We ran r²SCAN on β-brass (CuZn) in Pm-3m and found that its DOS within ~0.2 eV of EF is 0.236 states/eV per atom, its average electron speed at the Fermi level is 14.01 10⁵ m/s, its free-carrier plasma energy averaged over all directions is 9.886 eV and its directionally averaged resistivity–mean free path product is 7.111 10⁻¹⁶ Ω m².
When titanium nitride (TiN) is calculated with LDA, the DOS within ~0.2 eV of EF is 0.393 states/eV per atom, the average electron speed at the Fermi level is 7.457 10⁵ m/s, the arithmetic mean of the Voigt and Reuss shear moduli is 212.2 GPa, the Hill Young's modulus EH is 522.0 GPa, the C11 is 694.0 GPa and the C12 is 135.7 GPa. In experiments on TiN (Fm-3m), the shear modulus is 192 GPa (cubic), the Young's modulus is 350 GPa, the C11 is 625 GPa (cubic) and the C12 is 171 GPa (cubic).
When AlLi2Pt in F-43m is calculated with LDA (VWN), the DOS within ~0.2 eV of EF is 0.339 states/eV per atom and the average electron speed at the Fermi level is 8.639 10⁵ m/s.
We ran PBE on titanium (Ti) in P6/mmm (+2.25% shear strain between [11-20] and [0001]) and found that its DOS within ~0.2 eV of EF is 0.974 states/eV per atom, its average electron speed at the Fermi level is 2.146 10⁵ m/s, its total energy per atom referenced to zero strain is 1.503 meV/atom and its shear stress component is 1.219 GPa.
We ran PBEsol on hcp hafnium and found that its DOS within ~0.2 eV of EF is 0.789 states/eV per atom, its free-carrier plasma energy averaged over all directions is 4.235 eV, its Drude plasma frequency for light polarized in the basal plane is 4.154 eV, its Drude plasma frequency for light polarized along c is 4.391 eV, its directionally averaged resistivity–mean free path product is 13.60 10⁻¹⁶ Ω m² and its ρλ perpendicular to the c-axis is 15.06 10⁻¹⁶ Ω m².
We ran PBE on CMo2NTi4 in P-3m1 and found that its DOS within ~0.2 eV of EF is 0.886 states/eV per atom.
When TlCu2Se2 in I4/mmm is calculated with PBEsol, the DOS within ~0.2 eV of EF is 0.450 states/eV per atom, the arithmetic mean of the Voigt and Reuss shear moduli is 19.86 GPa, the Hill Young's modulus EH is 52.13 GPa, the C11 is 82.57 GPa, the C12 is 32.42 GPa and the C13 is 32.04 GPa.
When rock-salt scandium bismuthide in Fm-3m is calculated with PBEsol, the DOS within ~0.2 eV of EF is 0.198 states/eV per atom, the average electron speed at the Fermi level is 6.418 10⁵ m/s, the arithmetic mean of the Voigt and Reuss shear moduli is 33.85 GPa, the Hill Young's modulus EH is 86.57 GPa, the C11 is 150.9 GPa and the C12 is 22.42 GPa.
When dititanium carbide (Ti2C) in R-3m is calculated with PBE, the DOS within ~0.2 eV of EF is 0.640 states/eV per atom, the average electron speed at the Fermi level is 2.869 10⁵ m/s, the free-carrier plasma energy averaged over all directions is 3.668 eV, the Drude plasma frequency for light polarized in the basal plane is 3.980 eV, the Drude plasma frequency for light polarized along c is 2.947 eV and the directionally averaged resistivity–mean free path product is 12.42 10⁻¹⁶ Ω m².
We ran LDA on lanthanum trihydride (LaH3) in Fm-3m and found that its DOS within ~0.2 eV of EF is 0.037 states/eV per atom.
We ran PBEsol on MoPd3 in I4/mmm and found that its DOS within ~0.2 eV of EF is 0.755 states/eV per atom, its average electron speed at the Fermi level is 3.757 10⁵ m/s, its arithmetic mean of the Voigt and Reuss shear moduli is 104.8 GPa, its Hill Young's modulus EH is 275.1 GPa, its C11 is 332.7 GPa and its C12 is 211.8 GPa.
When kotulskite (palladium monotelluride) (+0.75% biaxial strain in the (0001) plane) is calculated with WC, the DOS within ~0.2 eV of EF is 0.508 states/eV per atom and the average electron speed at the Fermi level is 5.870 10⁵ m/s.